Calculated properties

According to AM05, WCuBa₂Se₆ in I4/m, No. 87 (remark: doubtful: it includes the strain energy of another functional's geometry) has a formation energy of -0.82 eV/atom.